Calculated properties

r2SCAN predicts that Na_{i} in rhombohedral BTO has a distance from the Na atom to its nearest neighbour, O (charge +1) of 2.06 Å.